{"compound": "intermetallic AgRh3Pt5", "space_group": "Fmm2", "method": "DFT (r2SCAN)", "DOS within ~0.4 eV of EF [states/eV per atom]": 1.529}
{"compound": "intermetallic Y3Zn2Ga", "system": "(110)-oriented film, approximately 8 Å thick, with Al on the outermost Ga sites", "method": "hybrid DFT (HSE06)", "DOS within ~0.2 eV of EF [states/eV per atom]": 0.595}
{"compound": "intermetallic RhCo3Pt", "system": "(11-20)-oriented film, approximately 8 Å thick, with Ni on the outermost Rh sites", "method": "hybrid DFT (HSE06)", "computed band gap [eV]": 0.0}
{"compound": "In2NP", "space_group": "P3m1", "system": "point defect v_In^{×} (site 4 of 6), 36-atom supercell, elemental reference states", "method": "WC", "remark": "doubtful: it includes the strain energy of another functional's geometry", "defect formation enthalpy ΔHf [eV]": 4.3}